DFT results

According to r2SCAN, Pd3Pt5Se8 [P1] (remark: doubtful: it includes the strain energy of another functional's geometry) has an energy of mixing from PdSe and PtSe in the P42/m structure of -4.775 meV/atom.